Within r2SCAN+rVV10, the band of the symmetric C-H stretch of CH3 bonded to N (4 modes per cell) at the reacting site after the step O-SiMe3* + ZrCp(NMe2)3 → O-Zr(C5H5)(NMe2)2* + SiMe3(NMe2) (earlier: SiMe3(NMe2) binds at O-H and loses NMe2 as HNMe2) on α-cristobalite SiO2(101) with 4.9 single silanols per nm² (1.6 nm² cell) (remark: such values missed their lab check in r2SCAN+rVV10; the product may have lower forms) is found to have a lowest harmonic frequency in the band of 2944 cm⁻¹ and an ω$_{harm}$ (highest mode of the band) of 2952 cm⁻¹.